Simulation summary

Compound, Space group, Method, Magnetic moment [μB/atom]
LiTaMoO6, P2_1/c, r2SCAN, 0.00
PbCl6, P4/mmm, r²SCAN+rVV10, 0.00